First-principles data

Formula & Case & Method & Remark & Result \\
\hline
3L-MoSe$_2$ with the stacking sequence AbA CaC AcA & stacking sequence read from the bottom up, capital letters denote anions & optB86b-vdW & not checked against measurements; sensitive to the choice of valence shells & interlayer binding energy per interface 25.13 meV/Å² \\
SnSSe (Se-Sn-S from the bottom) on ZrS$_2$ bilayer sliding from AbC AbC to AbC BcA stacking & registry given bottom first, anions in caps, strained to a shared lattice constant a & optB86b-vdW & not checked against measurements; sensitive to the choice of valence shells & interlayer binding energy per unit area in AbC AbC stacking 21.20 meV/Å²; energy barrier for sliding out of AbC AbC stacking 21.74 meV per unit cell; area-normalized sliding barrier from AbC AbC stacking 1.834 meV/Å²; interlayer sliding barrier out of the AbC BcA stacking 5.05 meV per unit cell; τ$_{max}$ for interlayer sliding out of AbC AbC stacking 354 MPa \\
a 4-layer stack of H-MoTe2 in AbA CaC AbA BaB stacking & sites lettered from the bottom, anions in capitals & optB86b-vdW & not checked against measurements; sensitive to the choice of valence shells & interlayer binding energy per interface 25.29 meV/Å² \\
5-layer stack of BN in Ab Ca Ac Ba Ab stacking & stacking sequence read from the bottom up, capital letters denote anions & rev-vdW-DF2 & not checked against measurements; this method probably binds layers somewhat too strongly & interlayer binding energy per interface 21.24 meV/Å² \\
vertical heterostructure of one SnS$_2$ monolayer on one polar α-In$_2$Se$_3$-type In$_2$Te$_3$ monolayer & 2×2 SnS$_2$ on the tetrahedral side of a √3×√3 polar layer strained to match, 30° twist, P toward SnS$_2$ & rev-vdW-DF2 & not checked against measurements; rough, as the gap is nearly or fully closed; sensitive to the choice of valence shells & interlayer binding energy per unit area 14.52 meV/Å²; perpendicular distance between facing atomic planes of neighbouring layers 3.420 Å \\
a bilayer of MoSiGeN4 (N-Si-N-Mo-N-Ge-N from the bottom) on MoSi2N4 sliding from AbBcBbA BcCaCcB to AbBcBbA CaAbAaC stacking & sites lettered from the bottom, anions in capitals, strained to a common lattice & DFT (LDA) & not checked against measurements; the LDA lacks long-range dispersion & interlayer binding energy (in AbBcBbA BcCaCcB stacking) 9.30 meV/Å² \\